an isolated B adatom on Ta(100) was studied in r2SCAN+rVV10, where its shortest adatom–Ta bond length at the global-minimum site equals 2.29 Å, its height above the topmost atom of the clean surface at the most stable adsorption site equals 0.77 Å, its Bader charge in the ground-state adsorption site equals -1.54 e and its adatom local spin magnetic moment, magnitude, by Hirshfeld analysis at the energetically most favourable site equals 0.00 μ_B.